Simulation summary

## LaCu2Si2 (space group I4/mmm)
PET-MAD-S 1.6 (machine-learned potential) results
atomic volume: 16.9 Å3/atom

## ordered Hf0.25Ti0.75O2 (space group P2/m, #10), -1.5% isotropic strain within the (001) plane
DFT-PBE results
directional harmonic mean hole mass ⟨1/mh*⟩⁻¹: 2.911 m_0
strain energy per atom: 4.719 meV per atom
average in-plane stress (tensile positive): -4.548 GPa

## Mg2CdZn2O5 (space group R3m, #160), ε_[0001] = +3%, uniaxial
PET-OMAD-S (machine-learned potential) results
strain energy per atom: 5.883 meV per atom
uniaxial stress (+ tensile, − compressive): 5.198 GPa

## ordered CdSe0.2Te0.8 (space group I-4, #82), ε_[110] = +1.5%, uniaxial
PET-OMat-S+D3(BJ) (machine-learned potential) results
atomic volume: 33.5 Å3/atom